{"compound": "KRbI2O6", "space_group": "Pm, #6", "method": "r2SCAN", "average distance d_avg from Rb to the 12 nearest atoms [Å]": 3.214, "average distance d_avg from K to the 12 nearest atoms [Å]": 3.210}